Calculated properties

According to r2SCAN-D4//ωB97X-D3(BJ), the gas-phase dissociation Si(CH2tBu)Cl3 → Si(CH2tBu)Cl2 + Cl (remark: not checked against measurements) has a bond dissociation energy (BDE) at 0 K of 4.61 eV. At the r2SCAN+rVV10 level, a freestanding HfO2 membrane with (111) faces and 5 cation layers, derived from the polar oIII polymorph (Pca2_1) (polar axis: c, adsorbate: O as peroxide, atoms added per face per cell: 1, cell area: 45 Å²) (remark: not checked against measurements; rough) shows a triplet energy relative to the singlet of 3.1 eV. At the r2SCAN+rVV10 level, a short-circuited TaC(111)/Hf0.5Zr0.5O2(001)/TaC(111) capacitor with a polar Pca2_1 film and Ta-terminated electrodes (8 cation planes thick, ordered alloy, rock-salt TaC strained to fit the film, abrupt single-domain model, polarization counted from cubic fluorite, at the interface that the polarization points away from) (remark: not checked against measurements) shows a film–electrode spacing, measured from the outermost cations to the first electrode plane of 2.93 Å, an out-of-plane buckling of the electrode's atomic layer adjacent to the film of 0.13 Å, a total Bader charge in the interface-side half of the electrode slab of 5.17 e/nm², a mean Bader charge q_Bader of the film's outermost O of -1.35 e and a maximum protrusion of film oxygen beyond the film's outermost cations of 1.61 Å. According to RPBE-D3//r2SCAN+rVV10, SiF4 on the clean rutile TiO2(110) surface (coverage 0.87 per nm², reacted: split into SiF3 (on O and Ti) and F (on Ti), 1 Si-F bond opened) (remark: not checked against measurements; depends on the slab's thickness; other products may be lower) has an energy of reactive adsorption from the gas phase, negative for exothermic adsorption of -1.20 eV.